DFT results

[r²SCAN+rVV10] orthorhombic SiSe2 (100): surface energy = 0.14 J/m2
[r2SCAN] WAlB [Cmcm], (010) surface: work function = 3.36 eV
[r2SCAN] BaYPt2 [Pmmn]: formation energy = -1.06 eV/atom
[r²SCAN+rVV10] In8Te [P-3m1]: formation energy = -0.05 eV/atom